## the reaction HCHO* → HCO* + H* on Rh(111) precovered with 2.5 Me-amd per nm², 1.57 nm² cell, Me-amd: N,N'-dimethylacetamidinate
r2SCAN+rVV10//rev-vdW-DF2 results
remark: the same calculation in rev-vdW-DF2 missed its lab check on clean surfaces' barriers; the slab's lower magnetic state isn't used
activation energy (E_a) relative to the adsorbed reactant state: 0.07 eV
reverse reaction barrier with respect to separately adsorbed products: 0.68 eV